crystal  space group  theory  max. Brillouin FOM (n⁷p²/ρv) [10⁻⁹ m² s/kg]  pressure coefficient of the mean refractive index [10⁻³ per GPa]  largest stress-optical coefficient [per TPa]  maximum acousto-optical figure of merit n⁶p²/(ρv³) for longitudinal sound waves [10⁻¹⁵ s³/kg]
KLuSe2  R-3m, no. 166  r2SCAN+rVV10  277.6  14.24  9.3  9.05